Within HSEsol+SOC, the (0 1 0) surface of ZrGe (zirconium monogermanide) (space group No. 63) (20.1 Å thick layer) is found to have a calculated band gap E_g of 0.00 eV. Experimentally, bulk ZrGe (Pnma) has a band gap of 0 eV (metallic, no gap).
The point defect Al_{Pt} in CoPtO2 delafossite (site fraction 1/7) was studied in DFT-HSE06, where its substitutional energy equals -2.80 eV.